DFT results

## reaction IrCp(CO)2* → IrCp(CO)* + CO* on Ir(111) precovered with 5.6 NH per nm², surface cell area 1.61 nm²
rev-vdW-DF2 results
remark: the layer has a lower arrangement that the search missed; counts from the reactant's rearranged layer; the top may be too high, as its layer is in a higher form than the reactant's; the search may have missed a lower arrangement of the layer
d(Ir–C) at the transition state for the bond being cleaved: 3.00 Å
magnitude of the TS imaginary frequency with the slab atoms held fixed: 52 cm^-1
net adsorbate charge at the transition state from Bader analysis: -0.26 e
ΔE_ZPE‡ for the forward reaction: 0.00 eV